Compound & System & Method & Remark & Result \\
\hline
elementary step *NH$_{2}$ → *NH + *H on the Ni/Si-terminated (010) facet of NiSi in the cell setting with b < a < c & - & RPBE//rev-vdW-DF2 & not checked against measurements & ΔE$_{r}$ (each adsorbed species calculated separately) -0.21 eV \\
(0001) surface of cobalt carrying 4.8 Br per nm² on the terrace & etch step *CoBr + *Br → CoBr2(g) (the Co is an adatom, and takes Br from the terrace), cell area 0.84 nm² & r2SCAN+rVV10 & not checked against measurements; the open-shell product is less sure & energy of reaction with the products at infinite separation 3.01 eV; desorption energy of the gaseous product relative to its most stable adsorbed state found 3.18 eV \\
Al(C$_{2}$H$_{5}$)$_{2}$F* decomposition to Al(C$_{2}$H$_{5}$)F* + C$_{2}$H$_{5}$* on an Al-terminated γ-TiAl(110) slab & - & RPBE//rev-vdW-DF2 & this method puts whole depositions too far uphill & ΔE$_{r}$ (each adsorbed species calculated separately) -0.18 eV \\
Al(CH3)3* + RuF5* → Al(CH3)3F* + RuF4* on RuAl(100) (Al termination) & - & RPBE//rev-vdW-DF2 & this method puts whole depositions too far uphill & ΔE$_{r}$ (each adsorbed species calculated separately) -1.78 eV \\
MoO(OH)Br$_{2}$* → MoOBr$_{2}$* + OH* on Mo(111) & - & optB88-vdW//rev-vdW-DF2 & this method puts whole depositions too far uphill & ΔE$_{r}$ (each adsorbed species calculated separately) -0.33 eV \\
clean Ru(0001) surface & reaction C6H13S* + H2O → HexSH + OH* at a full inhibitor layer of hexanethiol (bound by HexSH → C6H13S* + ½ H2; 5.7 per nm²), supercell area of 1.57 nm² & rev-vdW-DF2//r2SCAN+rVV10 & r2SCAN+rVV10 missed its lab check on layers' densities and losses & E(adsorbed products) − E(separated reactants) 0.88 eV; net reaction energy with reactants and products at infinite separation 2.48 eV; ΔE$_{r}$ for non-interacting reactants going to non-interacting products, with the surface annealed 2.21 eV; desorption energy of the gaseous by-product 1.60 eV \\
cyclo[CCHCHCHCH]* → cyclo[CCCHCHCH]* + H* on the Si-terminated (10$\bar{1}$2) surface of NbSi$_{2}$ & - & optB88-vdW//rev-vdW-DF2 & not checked against measurements; the surface itself rearranges & ΔE$_{r}$ (each adsorbed species calculated separately) -0.38 eV \\
the reaction Sc(CH3CH(CH2)CH3)Br2* + H* → ScBr2* + CH3CH(CH3)CH3* on Al/Sc-terminated Al3Sc(111) & - & RPBE//rev-vdW-DF2 & this method puts whole depositions too far uphill & ΔE$_{r}$ (each adsorbed species calculated separately) -0.36 eV \\
CH$_{2}$CO* → CH$_{2}$* + CO* on Si-terminated CoSi$_{2}$(111) & - & RPBE//rev-vdW-DF2 & not checked against measurements & ΔE$_{r}$ (each adsorbed species calculated separately) -0.30 eV \\
the reaction CH3N(C)CH2CNCH3* + O* → CH3N(C)CH2CNCH2* + OH* on Ni(111) & - & optB88-vdW//rev-vdW-DF2 & not checked against measurements & ΔE$_{r}$ (each adsorbed species calculated separately) 0.69 eV \\
dissociation step *CNH → *NH + *C on the (111) facet of Rh & - & optB88-vdW//rev-vdW-DF2 & not checked against measurements & ΔE$_{r}$ (each adsorbed species calculated separately) -0.26 eV \\
reaction (Cp)* → CHCHCHCHCH* on Si-terminated hexagonal MoSi2(10-11) & - & optB88-vdW//rev-vdW-DF2 & not checked against measurements & ΔE$_{r}$ (each adsorbed species calculated separately) -0.59 eV \\
reaction Cu(CH3CH(CH2)CH3)* → Cu(CH3C(CH2)CH3)* + H* on Al-terminated θ-CuAl2(001) & - & optB88-vdW//rev-vdW-DF2 & this method puts whole depositions too far uphill & ΔE$_{r}$ (each adsorbed species calculated separately) 0.13 eV \\
reaction Hf(N(CH3)2)2(NH)* → Hf(N(CH3)2)2* + NH* on Hf/N-terminated HfN(100) & - & r2SCAN+rVV10//rev-vdW-DF2 & this method puts whole depositions too far uphill; the program warned about an electronic state & ΔE$_{r}$ (each adsorbed species calculated separately) 1.56 eV \\
CH$_{3}$N(CH$_{2}$)CH$_{3}$* dissociation to CH$_{3}$N(CH)CH$_{3}$* + H* at the (111) surface of iridium & - & r2SCAN+rVV10//rev-vdW-DF2 & not checked against measurements & ΔE$_{r}$ (each adsorbed species calculated separately) -0.34 eV \\
otherwise clean Si(001)-2×1 & reaction SiH2* → SiH* + H* (decomposition of an adsorbed fragment; the group's H moves to a surface Si atom that is two bonds from its site) bridging the two atoms of one dimer (Ge and Ge), 2.36 nm² cell & rev-vdW-DF2//r2SCAN+rVV10 & not checked against measurements; the path was followed in a higher electronic state & reaction energy (negative = exothermic) 0.06 eV \\
reaction TaCp(CO)3* → Ta(CO)3* + (Cp)* on Al-terminated Al3Ta(110) & - & r2SCAN+rVV10//rev-vdW-DF2 & this method puts whole depositions too far uphill & ΔE$_{r}$ (each adsorbed species calculated separately) 0.32 eV \\
reaction W((CH3)3CN)* → W* + (CH3)3CN* on Si-terminated tetragonal WSi2(112) & - & rev-vdW-DF2 & this method puts whole depositions too far uphill & ΔE$_{r}$ (each adsorbed species calculated separately) 0.88 eV \\
elementary step SiBr$_{3}$Cl* → SiBr$_{2}$Cl* + Br* on the Si-terminated (210) surface of TiSi (cell with b < c < a) & - & optB88-vdW//rev-vdW-DF2 & not checked against measurements & ΔE$_{r}$ (each adsorbed species calculated separately) -1.96 eV \\
amorphous SiO2 with 4.1 OH per nm² & reaction O-H* + Ru(tmm)(CO)3 → O-Ru(CO)3(tmm·H)* (Ru(tmm)(CO)3 = tricarbonyl(trimethylenemethane)ruthenium) at a full inhibitor layer of 1,2,4-triazole (bound by triazole + OH* → C2H2N3* + H2O; 3.4 per nm²), 1.45 nm² cell & r2SCAN+rVV10 & not checked against measurements; one patch of a glass that a learned potential made; the slab has a lower form & E(adsorbed products) − E(separated reactants) 1.63 eV \\
bare W(110) & reaction MoOCl4 → MoOCl3* + Cl* at a full inhibitor layer of acetic acid (bound by AcOH → C2H3O2* + ½ H2; 7.4 per nm²), 1.48 nm² cell & r2SCAN+rVV10 & not checked against measurements; the inhibitors move aside, over an unknown barrier & E(adsorbed products) − E(separated reactants) -1.18 eV \\
surface reaction CH$_{2}$_ads → CH_ads + H_ads on TiN(100), N/Ti termination & - & rev-vdW-DF2 & not checked against measurements & ΔE$_{r}$ (each adsorbed species calculated separately) 0.75 eV \\
amorphous Ta2O5 with 4.7 OH per nm², carrying the product of O-H* + Ru(EtCp)2 → O-Ru(EtCp)* + EtCpH & reaction Ru(EtCp)* + H2 → RuH* + EtCpH, 1.27 nm² cell & HSE06-D3(BJ)//r2SCAN+rVV10 & not checked against measurements; one patch of a glass that a learned potential made; other bonds change too; the slab has a lower form & E(adsorbed products) − E(separated reactants) 0.20 eV \\
TaN(10$\bar{1}$1) surface reaction TaF$_{4}$* → TaF$_{3}$* + F* (ε phase, N-terminated slab) & - & optB88-vdW//rev-vdW-DF2 & this method puts whole depositions too far uphill & ΔE$_{r}$ (each adsorbed species calculated separately) -0.56 eV \\